Calculated properties

When the (010) face of BrClHTl (space group Cm) (slab thickness = 12.5 Å) is calculated with optB88-vdW, the E_vac − E_VBM is 5.91 eV. When a two-dimensional (2D) nanosheet of Br6CdMn2 (space group P-31m) (2L) is calculated with rVV10, the E_vac − E_VBM is 6.17 eV. We ran WC on the (100) surface of BaCdAsF (space group P4/nmm) (13.1 Å film) and found that its E_vac − E_VBM is 3.39 eV. When the (10-10) face of ordered Sn0.25Si0.25Ge0.5 (space group P-3m1) (H-terminated 10.7 Å slab) is calculated with DFT-r2SCAN, the E_vac − E_VBM is 4.47 eV. We ran DFT-r2SCAN on a (10-10) film of AlSiO3 (about 8 Å thick (on the ordered crystal's own axes)) and found that its E_vac − E_VBM is 6.11 eV. We ran DFT (LDA) on a (100) slab of Br5Na2Tl3 (thickness: approx. 13 Å, indexing: ordered cell, substitution: Ag for outermost Tl) and found that its E_vac − E_VBM is 6.79 eV. When the (11-20) face of 2H-BaNiO3 (space group P63/mmc) (slab thickness = 5.6 Å) is calculated with DFT-PBEsol, the E_vac − E_VBM is 4.44 eV. We ran DFT-r2SCAN on the (100) surface of Cu2GeSe3 (space group Cmc21) (11.7 Å film) and found that its E_vac − E_VBM is 4.83 eV. When Ge substituting for Sb (5-fold site) in a sheet of InSb2S4F (1 in 8) is calculated with DFT-PBEsol (remark: doubtful), the E_vac − E_VBM is 5.39 eV. We ran DFT-HSE06 on the (100) surface of Cu2AlBSe4 (space group I-4) (10.8 Å film) and found that its E_vac − E_VBM is 6.17 eV. We ran DFT-r2SCAN on the (010) face of AuLaS2 (space group C2/m) (slab thickness = 6.9 Å) and found that its E_vac − E_VBM is 4.92 eV. We ran DFT-PBEsol on the (110) face of Br5InTl4 (space group I4/m) (slab thickness = 7.3 Å) and found that its E_vac − E_VBM is 4.86 eV. When the (001) surface of NaIBr3 (space group P-1) (16.1 Å film) is calculated with DFT-r2SCAN, the E_vac − E_VBM is 6.83 eV. When the (11-20) face of CuScSe2 (space group P3m1) (slab thickness = 7.8 Å) is calculated with r2SCAN+SOC, the E_vac − E_VBM is 5.22 eV. We ran SCAN on the (010) surface of LiC2HO2 (space group P-1) (14.1 Å film) and found that its E_vac − E_VBM is 6.68 eV. When a (101) slab of AsBaCaF (thickness: approx. 8 Å, indexing: ordered cell, substitution: Pb for outermost Ca) is calculated with DFT-r2SCAN, the E_vac − E_VBM is 3.81 eV.